Computed values

Task: estimate the DFT (PBEsol) result for Ag2TiSe3 (space group Imm2).
Answer: bulk modulus 59 GPa